Computed values

compound & space group & case & method & remark & electron effective mass [mₑ] & expt. \\
\hline
sodium oxide (Na2O) & Pn-3m, No. 224 & - & DFT (r2SCAN) & - & 0.31 & - \\
ordered GaTe0.5Se0.5 & P-6m2, No. 187 & - & rSCAN & - & 0.14 & - \\
O6SnSrTi2 & P4mm, No. 99 & - & DFT-PBE & doubtful & 0.73 & - \\
Ga5BiAl2O12 & R3 & - & vdW-DF & - & 0.47 & - \\
Ge7Si6Sn & R3, No. 146 & (0001) biaxial strain, ε∥ = +1.6%, ε⊥ = 0 & DFT-PBEsol & - & 0.13 & - \\
defect chalcopyrite mercury gallium selenide & - & -1% biaxial strain parallel to (110) & WC & - & 0.11 & - \\
silica (SiO2) & P6_222, No. 180 & uniaxial strain ε = +1% along [0001] & DFT-PBE & - & 0.52 & SiO2 (amorphous): electron mass = 0.5 m_e (film, tunnelling effective mass, thermally grown thin oxide, Fowler-Nordheim tunnelling) \\
thortveitite (scandium disilicate) & - & - & DFT (r2SCAN) & - & 1.98 & - \\
Ge5N8Zr & R-3m, No. 166 & - & DFT (LDA) & - & 0.23 & - \\
Bi4GeTe7 & P-3m1, No. 164 & P = 1 GPa & DFT (LDA) & - & 0.11 & Bi4GeTe7 (P-3m1): electron mass = 0.27 m_e (298 K, conductivity mass, strongly degenerate n-type, plasma-edge reflectivity) \\
Cd5SSe5Zn & Cm, No. 8 & - & DFT-PBE & - & 0.07 & - \\
Li2NbO6Ta & R3, No. 146 & under uniaxial strain of +1.6% in the [0001] direction, other dimensions fixed & DFT-PBE & doubtful & 1.43 & - \\
AlGa2N4Sc & P-42m, No. 111 & - & DFT-PBE & - & 0.26 & - \\
O6PbSr2Ti & Fm-3m, No. 225 & - & DFT-PBEsol & - & 0.38 & - \\
ordered Ge1.5Si1.5N4 & Pm, No. 6 & uniaxial strain ε = -3% along [001] & DFT-PBE & - & 0.38 & - \\
Cd2MgTe5Zn2 & Imm2, No. 44 & -2% biaxial strain parallel to (001) & DFT (LDA) & - & 0.09 & - \\
ScGa3O6 & R-3 & on the lattice of ScIn3O6 & DFT-PBE & - & 0.28 & - \\
ordered Hf0.25Ti0.75O2 & Immm, No. 71 & - & DFT-PBE & doubtful & 1.06 & - \\
C5Si3 & P-43m, No. 215 & - & DFT-PBEsol & - & 0.58 & - \\
InGa2AlO6 & R3 & -1.5% biaxial strain in the (0001) plane, other dimensions held & WC & - & 0.26 & - \\
2H delafossite silver indium oxide & - & -3% biaxial strain parallel to (0001) & DFT-PBE & doubtful: the gap is so narrow that the bands may be inverted & 0.27 & - \\
Na2NbO6Ta & R3, No. 146 & - & DFT-PBEsol & - & 0.61 & - \\
Al2InN3 & Cmc2_1, No. 36 & (001) biaxial strain, ε∥ = +2%, ε⊥ = 0 & DFT (r2SCAN) & - & 0.26 & - \\
Al4IKO6 & P6/mmm, No. 191 & - & DFT-PBEsol & - & 0.34 & - \\
BaHf2O6Sr & P4/mmm, No. 123 & uniaxial strain ε = -0.5% along [001] & DFT (r2SCAN) & - & 0.48 & - \\
PtS4Sn & P-3m1, No. 164 & +1.5% biaxial strain parallel to (0001) & rVV10 & - & 0.39 & - \\
CaWO4 & I41/a & at 6 GPa & DFT (r2SCAN) & - & 3.75 & - \\
SnMgSeTe & P3m1 & on the lattice of PbMgSeTe & DFT-PBE & - & 0.38 & - \\
Sc3In2AlN6 & C2/m & -1.5% biaxial strain in the (001) plane & DFT-PBE & - & 0.57 & - \\
α-quartz GeO2 & P3221 & - & LDA+U & - & 0.43 & - \\
La5LuO9 & P3m1, No. 156 & - & DFT-PBE & - & 2.06 & - \\
ordered In0.5Ga0.5S & R3m, No. 160 & - & PBEsol+D3(BJ) & - & 0.15 & - \\